## Nb3Ru6InGa2 (Immm)
WC results
density of states N(E) averaged over approximately E_F ± 0.4 eV: 0.174 states/eV per atom

## CaAg2 (C2/m)
OFR2 results
density of states N(E) averaged over approximately E_F ± 0.4 eV: 0.387 states/eV per atom

## WPt5 (P4/mmm)
r2SCAN results
density of states N(E) averaged over approximately E_F ± 0.4 eV: 1.074 states/eV per atom
Γ-point frequency of the computational cell's topmost phonon branch: 187.9 1/cm

## ordered NbSe1.5Te0.5 (P-6m2)
PBEsol results
density of states N(E) averaged over approximately E_F ± 0.4 eV: 0.803 states/eV per atom